Task: estimate the DFT (PBEsol) result for ordered GaP0.5As0.5 in No. 166.
Answer: formation energy -0.06 eV/atom

Q: What does PET-OMAD-S (machine-learned potential) give for La4PSe3 in No. 221?
A: The formation energy is -1.81 eV/atom.

Task: estimate the DFT-LDA result for TiMoN in I41md.
Answer: formation energy -1.13 eV/atom

Task: estimate the DFT (PBEsol) result for TiCu2Ga in No. 225.
Answer: formation energy -0.27 eV/atom

Task: estimate the PET-OMAD-S (machine-learned potential) result for ScCuAs2 in No. 129.
Answer: formation energy -0.76 eV/atom

Q: What does DFT (PBE) give for rock-salt TaC in Fm-3m?
A: The formation energy is -0.64 eV/atom.
When it is measured, the formation enthalpy is -142.7 kJ/mol (298.15 K).

Task: estimate the rev-vdW-DF2 result for TiVSiGe in No. 35 (remark: doubtful: it includes the strain energy of another functional's geometry).
Answer: formation energy -0.34 eV/atom

Q: What does PBE+D4 give for MgZn2SSe2 in No. 119?
A: The formation energy is -0.91 eV/atom.